Simulation summary

crystal	case	method	remark	energy of the transition state less that on the clean surface, both relative to the gas [eV]
dissociation of adsorbed CH3CH2I into adsorbed CH3CHI and H on Mo(110) with 2.3 preadsorbed Cp ligands per nm²	lateral cell area: 1.75 nm²	r²SCAN+rVV10//rev-vdW-DF2	the same calculation in rev-vdW-DF2 missed its lab check on clean surfaces' barriers; the clean surface's value is doubtful; only an estimate, as no saddle converged; a reactant or product has no intact minimum; the clean surface's cell may differ in width; further bonds break past the saddle	0.05
reaction Ru(cymene)(chd)* → Ru(chd)* + cymene* on Ru(0001) precovered with 5.0 H per nm²	1.59 nm² cell, chd: 1,3-cyclohexadiene, cymene: p-cymene	optB88-vdW//rev-vdW-DF2	the same calculation in rev-vdW-DF2 missed its lab check on clean surfaces' barriers; the search may have missed a lower arrangement of the layer; the clean surface's value is doubtful; DFT didn't follow the whole path	0.06
Rh(111) surface step N2O(a) → NO(a) + N(a) (1.9 MeCp/nm² preadsorbed)	lateral cell area: 1.57 nm²	r²SCAN+rVV10//rev-vdW-DF2	the same calculation in rev-vdW-DF2 missed its lab check on clean surfaces' barriers; the slab's lower magnetic state isn't used; the clean surface's cell may differ in width	-0.06
reaction Ir(EtCp)(CO)2* → Ir(EtCp)(CO)* + CO* on Ir(111) precovered with 7.4 O per nm²	lateral cell area: 1.61 nm²	RPBE//rev-vdW-DF2	the saddle has no imaginary mode on a rigid slab; it binds differently on the clean surface	2.37